First-principles data

compound & symmetry & system & functional & result \\
\hline
As$_{2}$S$_{1.125}$Se$_{1.875}$ & P2$_{1}$/c & substitutionally disordered alloy & r2SCAN+rVV10 & mean separation between nearest-neighbor arsenic and sulfur atoms 2.28 Å; mean separation between nearest-neighbor arsenic and selenium atoms 2.42 Å \\
LaNiGa & P21/c & (010) surface, ending in Ni over LaGa & DFT-r2SCAN & outward relaxation of surface Ni atoms relative to the slab center -0.27 Å \\
As$_{2}$La$_{2}$Pd (10$\bar{1}$2) surface & P6$_{3}$/mmc & top layer La, then half a layer of Pd and As & r2SCAN+rVV10 & surface formation energy 1.2 J/m2 \\
Cr$_{2}$FeS$_{4}$ (20$\bar{1}$) surface & C2/m & top layer S, then Cr & DFT-r2SCAN & on-site magnetic moment μ of the outermost Cr atoms 2.68 μB; on-site magnetic moment μ of the outermost Fe atoms 3.38 μB \\